## Ge2NbSi2Ti (C2, no. 5)
DFT-PBE results
E_form: -0.4 eV per atom

## AlInN6Sc4 (C2/m, no. 12)
DFT-PBEsol results
E_form: -1.5 eV per atom

## Li2VNbS6 (R-3)
DFT-PBEsol results
E_form: -0.9 eV per atom

## HfMo3N4 (P-3m1)
r2SCAN+SOC results
remark: doubtful: it includes the strain energy of another functional's geometry
E_form: -0.7 eV per atom